{"compound": "Ba2NF", "space_group": "R-3m", "system": "at 4 GPa", "method": "GGA-PBEsol", "remark": "without LO-TO splitting", "ω_max(Γ) [cm-1]": 407}
{"compound": "CSi2Ge2", "space_group": "Cm", "method": "PET-MAD-S 1.6 (machine-learned potential)", "volume per atom [A^3/atom]": 16.7}
{"compound": "In4Cu3", "space_group": "Cmmm", "method": "OFR2", "remark": "doubtful: it includes the strain energy of another functional's geometry", "heat of formation [eV atom⁻¹]": 0.06}
{"compound": "Al2AsPSe8", "space_group": "C2", "method": "SevenNet-0+D3(BJ) (machine-learned potential)", "shear modulus (VRH average) [GPa]": 8.61, "Young's modulus (Voigt–Reuss–Hill average) [GPa]": 23.37, "Voigt-Reuss-Hill Poisson ratio ν_VRH": 0.357, "polycrystalline longitudinal sound velocity [km s⁻¹]": 2.964, "transverse acoustic velocity vT in polycrystalline form [km s⁻¹]": 1.398, "elastic Debye temperature θD [K]": 160.5}
{"compound": "In4AlP4Sb", "space_group": "Imm2", "method": "OFR2", "remark": "doubtful", "harmonic average of the effective mass of holes over crystal directions [mₑ]": 0.148}
{"compound": "PbSrSe2", "space_group": "P4/mmm", "method": "r²SCAN", "harmonic average of the effective mass of holes over crystal directions [mₑ]": 0.165}
{"compound": "InRu2Ta", "space_group": "Fm-3m", "method": "PBEsol+DMFT", "largest screened d-shell local moment in the paramagnetic phase [Bohr magnetons]": 0.029, "maximum instantaneous local moment of a d shell [Bohr magnetons]": 1.462, "ratio of the quasiparticle effective mass to the band mass": 1.154}
{"compound": "ScLiRb2F6", "space_group": "Fm-3m", "method": "r²SCAN", "volume per atom [A^3/atom]": 14.3}
{"compound": "Cu4PdZn3", "space_group": "Im-3m", "method": "r²SCAN", "D(E) averaged from about 0.4 eV below to about 0.4 eV above EF [states/eV per atom]": 0.287, "maximum zone-centre vibrational frequency of the computational cell [cm-1]": 254.4}
{"compound": "Cs2AgAuTe2", "space_group": "P-6m2", "system": "+0.5% uniaxial strain along [0001]", "method": "BEEF-vdW", "elastic strain energy [meV per atom]": 0.060, "uniaxial stress σ (positive in tension) [GPa]": 0.128}
{"compound": "sulfur(VI) oxide", "space_group": "P21/c", "method": "optPBE-vdW", "remark": "without LO-TO splitting", "ω_max(Γ) [cm-1]": 1405}
{"compound": "Ni2Ga2Si", "space_group": "P-3m1", "method": "SCAN+rVV10", "volume per atom [A^3/atom]": 12.7}
{"compound": "Ca2MgPAs", "space_group": "Cmc21", "method": "TPSS", "calculated VBM–CBM gap [eV]": 1.41}
{"compound": "KLaAg2I6", "space_group": "R3", "method": "GGA-PBEsol", "electron band mass [mₑ]": 0.47}
{"compound": "ZrMnCu2Te4", "space_group": "Fmm2", "method": "PBEsol+SOC", "highest spin moment of any atom [Bohr magnetons]": 4.035, "maximum absolute site-resolved orbital moment m_orb [Bohr magnetons]": 0.037}
{"compound": "RhRbO2", "space_group": "R-3m", "method": "ωB97X", "calculated minimum direct band gap [eV]": 9.099}